Simulation summary

Compound; Symmetry; Functional; Result
YRh2PtB; P4/mmm; PET-OMat-S (machine-learned potential); bulk modulus B 180 GPa
Hf2TiSi6; C222; DFT-PBEsol; V/N 15.2 Å3/atom